{"formula": "pristine Cu(111) after an uptake of 4.6 F atoms nm⁻²", "case": "recoil ejection of CuF from the surface, kick along the outward normal to the group CuF as a whole with ligands that it shared with its neighbours, which has 9 Cu-Cu and 2 F-Cu bonds to the surface and whose Cu lies 1.45 Å below the highest atom, 0.66 nm² cell at 0 K, one trajectory after a recoil of 5.387 eV", "xc": "r2SCAN molecular dynamics", "remark": "may be off, as the trajectory didn't conserve energy well", "magnetic moment within the CuF's atomic spheres (at 155.03 fs) [μB]": 0.00}